Calculated properties

formula	symmetry	method	result
Hf3AlN	Cmcm	r²SCAN	energy of the lowest plasmon mode 16.44 eV; spectral extent of optical hyperbolicity 0.00 eV
EuRu2Ge2	I4/mmm	r²SCAN	energy of the lowest plasmon mode 15.79 eV; spectral extent of optical hyperbolicity 0.00 eV
Y5InSe4	I4/m	r2SCAN+rVV10	energy of the lowest plasmon mode 12.04 eV; spectral extent of optical hyperbolicity 0.00 eV
ThCr2Si2-type TbIr2Si2	-	r²SCAN	energy of the lowest plasmon mode 17.32 eV; spectral extent of optical hyperbolicity 0.00 eV
Ti2Ir	I4/mmm	r²SCAN	energy of the lowest plasmon mode 11.00 eV; spectral extent of optical hyperbolicity 0.00 eV
Hf3O	R-3c	r²SCAN	energy of the lowest plasmon mode 10.38 eV; spectral extent of optical hyperbolicity 0.00 eV
Mg3Pd3Zn2	Immm	r²SCAN	energy of the lowest plasmon mode 13.98 eV
Rh2ZrSi	Cmcm	r²SCAN	energy of the lowest plasmon mode 19.24 eV; spectral extent of optical hyperbolicity 0.00 eV